Y3RuZn2 [P4/mmm] was studied in rev-vdW-DF2, where its density of states N(E) averaged over approximately EF ± 0.2 eV equals 0.811 states/eV per atom.
Within HSE06, TaNb2N3 [Amm2] is found to have a density of states N(E) averaged over approximately EF ± 0.2 eV of 0.026 states/eV per atom.
In4NP3 [R3m] (+3% biaxial strain in the (0001) plane, other dimensions held) was studied in BLYP (remark: doubtful: the average over energy may be far from the value at the Fermi level itself, and can even change the other way), where its density of states N(E) averaged over approximately EF ± 0.2 eV equals 0.062 states/eV per atom.
Within r2SCAN, Ti3Ir2Ga3 [#189] is found to have a density of states N(E) averaged over approximately EF ± 0.2 eV of 0.321 states/eV per atom.